Simulation summary

We ran harmonic transition-state theory on rev-vdW-DF2 on the elementary step Rh(acac)2* + H* → Rh(acac)* + acacH* over Rh(111) (Hacac: acetylacetone (enol), acac: acetylacetonate) (remark: this method missed its lab check on barriers; only an estimate, as no saddle converged) and found that its log10 of the forward rate constant in s⁻¹ (200 °C, per site at unit coverages) is -3.4, its log10 of the forward rate constant in s⁻¹ (300 °C, per site at unit coverages) is -0.1, its log10 of the forward rate constant in s⁻¹ (400 °C, per site at unit coverages) is 2.3 and its log10 of the backward rate constant in s⁻¹ (300 °C, per site at unit coverages) is 7.2.